α-cristobalite SiO$_{2}$(101) slab with 4.9 single Si–OH groups per square nanometer of surface, reaction O-H* + SiMe2Cl2 → O-SiMe2Cl* + HCl (first ligand exchange), slab area 1.63 nm² per cell | HSE06-D3(BJ)//r²SCAN+rVV10 with a CCSD(T) cluster correction (remark: r2SCAN+rVV10 missed its lab check on barriers) | activation energy from the adsorbed state 0.98 eV | transition state energy E$_{TS}$ referenced to the non-interacting reactants 0.37 eV | reverse barrier height measured from the adsorbed product state 1.10 eV | effective barrier with desorption included (largest climb from any state to a later one along the reaction path) 0.98 eV
otherwise clean GaAs(111)A 2×2 surface, reaction AsH2C(CH3)3(g) + CH3* → AsHC(CH3)3* + CH4(g) (exchange with a surface group; the molecule's H atom bonds to the surface group's C atom, and the rest of the molecule stays on the surface) at a surface Ga atom, neighbouring As site occupied by H, cell area 1.66 nm² | HSE06-D3(BJ)//r²SCAN+rVV10 (remark: not checked against measurements) | activation energy from the adsorbed state 1.15 eV | relative energy of the transition state (zero = separated reactants) 0.02 eV | reverse reaction barrier relative to the adsorbed product state 1.43 eV
Ge(100) (2×1) surface with two H per dimer, one on each dimer atom, reaction Ge-H* + Zr(NMe2)4 → Ge-Zr(NMe2)3* + HNMe2 (ligand exchange on a hydrogen-ended surface), periodic surface cell, 1.28 nm² | RPBE//r²SCAN+rVV10 (remark: not checked against measurements) | activation energy from the adsorbed state 0.08 eV | relative energy of the transition state (zero = separated reactants) 0.77 eV | reverse reaction barrier, largest minimum-to-saddle-point rise 0.30 eV | overall reaction barrier, maximum energy rise from any state to a subsequent state, including product desorption 0.77 eV
hydroxylated rutile-SnO$_{2}$(110) carrying 4.7 terminal OH nm⁻² and 4.7 bridging OH nm⁻², reaction O-In(acac)2* + H2O → O-In(OH)(acac)* + Hacac (co-reactant's ligand exchange; following O-H* + In(acac)3 → O-In(acac)2* + Hacac; the grafted In is bonded to one O and one OH of the surface), periodic surface cell, 1.29 nm² | HSE06-D3(BJ)//r²SCAN+rVV10 (remark: r2SCAN+rVV10 missed its lab check on barriers; a higher saddle may lie on the way; sensitive to the slab's thickness) | activation energy from the adsorbed state 0.66 eV | relative energy of the transition state (zero = separated reactants) -0.08 eV
otherwise H-covered Si(110), reaction GeCl3* + H* → GeCl2* + HCl(g) (elimination from an adsorbed fragment; the group's Cl leaves with the other site's H) at two bonded surface atoms (Si-GeCl3 and Si-H), 1.25 nm² cell | HSE06-D3(BJ)//r²SCAN+rVV10 (remark: not checked against measurements; the saddle may be that of another motion) | energy barrier 2.38 eV | reverse barrier height measured from the adsorbed product state 0.37 eV
amorphous Si3N4 with 4.3 NH2 and 4.3 NH per nm², etch step (*N)3Si(NH2) + HCl(g) → (*N)2SiCl(NH2) + *NH (HCl breaking the Si-N back bond), site with one Si atom initially bonded to four N atoms (1.73, 1.73, 1.79, 1.79 Å), 1.16 nm² surface cell | HSE06-D3(BJ)//r²SCAN+rVV10 (remark: r2SCAN+rVV10 missed its lab check on barriers; a higher saddle may lie on the way; its edge-sharing tetrahedra may be unusually reactive; one patch of a glass that a learned potential made; one site of one small amorphous model; the saddle covers only a later part of the step; the surface is metastable, as it has a lower form) | activation energy from the adsorbed state 1.75 eV | apparent activation barrier relative to the separated reactants 0.34 eV
fluorinated α-Al2O3(0001), with 15.3 F per nm², ligand transfer F* + GaCl3 → Cl* + GaFCl2, which hands Cl to a top Al atom (originally bonded to 3 O and 3 F), 1.37 nm² cell | rev-vdW-DF2//r²SCAN+rVV10 (remark: r2SCAN+rVV10 missed its lab check on barriers; a surface atom is also pulled from its site) | activation energy from the adsorbed state 2.00 eV | apparent activation barrier relative to the separated reactants 1.68 eV | activation energy of the reverse reaction, measured from the adsorbed products 0.12 eV
otherwise uncovered (10$\bar{1}$0) surface of InN, reaction H2(g) + Cl* → H* + HCl(g) (exchange with a surface group; the molecule's H atom bonds to the surface group's Cl atom, and the rest of the molecule stays on the surface) at a surface In atom, neighbouring N site occupied by H, cell area 1.61 nm² | r²SCAN+rVV10 (remark: not checked against measurements; the saddle may be that of another motion) | activation energy from the adsorbed state 1.20 eV | relative energy of the transition state (zero = separated reactants) 1.03 eV | reverse reaction barrier relative to the adsorbed product state 0.01 eV | overall reaction barrier, maximum energy rise from any state to a subsequent state, including product desorption 1.47 eV
H-covered Ge(111), reaction H* + H* → H2(g) (recombinative desorption) at two neighbouring top atoms (Ge-H and Sn-H), 1.25 nm² cell | RPBE//r²SCAN+rVV10 (remark: r2SCAN+rVV10 missed its lab check on barriers) | reaction barrier 1.23 eV | reverse reaction barrier relative to the adsorbed product state 0.55 eV
AlN(10$\bar{1}$0) with NH$_{2}$ and H coadsorbed on all surface Al and N sites, respectively (one per site), reaction N-H* + N-Ti(NH2)3* → (N)2Ti(NH2)2* + NH3 (condensation; following N-H* + TiCl4 → N-TiCl3* + HCl and then N-TiCl3* + NH3 → N-TiCl2(NH2)* + HCl and then N-TiCl2(NH2)* + NH3 → N-TiCl(NH2)2* + HCl and then N-TiCl(NH2)2* + NH3 → N-Ti(NH2)3* + HCl; the grafted Ti is bonded to one NH and one NH2 of the surface), slab area 0.93 nm² per cell | r²SCAN+rVV10 (remark: not checked against measurements) | energy barrier 0.37 eV | reverse barrier height measured from the adsorbed product state 0.50 eV
fully F-passivated 4H-SiC(000$\bar{1}$) surface, with one F bonded to every outermost C atom, etch step F(g) → F (on its neighbour Si), with the surface's C-Si parted (the first reaction of F• near the C-Si back bond of (*Si)3CF), 0.98 nm^2 surface supercell | HSE06-D3(BJ)//r²SCAN+rVV10 (remark: this method missed its lab check on barriers; another bond may react more easily; on the hexagonally stacked one of this polytype's two terraces; semilocal DFT tends to lower or remove radicals' barriers) | activation energy from the adsorbed state 0.19 eV | apparent activation barrier relative to the separated reactants 0.16 eV
bare zinc-blende ZnS(110), etch step CH2F2(g) → CH2F (on 1 S) + F (on 1 Zn) (CH2F2 breaking its C-F bond), 1.22 nm^2 surface supercell | ωB97M-V//r²SCAN+rVV10 (remark: not checked against measurements) | activation energy from the adsorbed state 1.56 eV | apparent activation barrier relative to the separated reactants 1.15 eV | activation energy of the reverse reaction 1.02 eV | overall activation barrier (maximum energy increase from any state to a subsequent one) 1.56 eV
H-terminated Si$_{0.5}$Ge$_{0.5}$(100)-(2×1) with one H per dimer atom, reaction Si-H* + SiH2(NEt2)2 → Si-SiH2(NEt2)* + HNEt2 (ligand exchange on a hydrogen-ended surface), periodic surface cell, 1.22 nm² | HSE06-D3(BJ)//r²SCAN+rVV10 (remark: not checked against measurements; a higher saddle may lie on the way; a lower path may exist; one random arrangement of the alloy; the saddle covers only part of the step) | activation energy from the adsorbed state 0.92 eV | relative energy of the transition state (zero = separated reactants) 0.10 eV | overall reaction barrier, maximum energy rise from any state to a subsequent state, including product desorption 0.92 eV
hydroxylated In$_{2}$O$_{3}$(111) surface of the bixbyite phase, with 3.4 bridging OH per nm², reaction O-H* + ZrCl4 → O-ZrCl3* + HCl (first ligand exchange), slab area 1.78 nm² per cell | RPBE//r²SCAN+rVV10 (remark: r2SCAN+rVV10 missed its lab check on barriers; no saddle was found) | activation energy from the adsorbed state 1.60 eV
fluorinated m-ZrO$_{2}$($\bar{1}$11), F areal density 18.0 × 10¹⁴ cm⁻², ligand transfer F* + SiCl3(CH3) → Cl* + SiFCl2(CH3), which hands Cl to a top Zr atom (originally bonded to 5 F and 3 O), 1.33 nm^2 surface supercell | HSE06-D3(BJ)//r²SCAN+rVV10 (remark: r2SCAN+rVV10 missed its lab check on barriers; a higher saddle may lie on the way; the starting site has a lower form; the surface is metastable, as it has a lower form) | activation energy from the adsorbed state 0.90 eV | apparent activation barrier relative to the separated reactants 0.26 eV | activation energy of the reverse reaction, measured from the adsorbed products 0.63 eV | overall activation energy with desorption included, taken as the largest climb from any state to a later one 0.90 eV